Computed values

IrCo$_3$(11$\bar{2}$0) slab [P$\bar{6}$m2], 5.2 Å slab; GGA-PBEsol; work function φ 4.84 eV
Mg$_4$La$_2$PtAg(110) slab [Amm2], 9.7 Å slab; SCAN+rVV10; work function φ 3.56 eV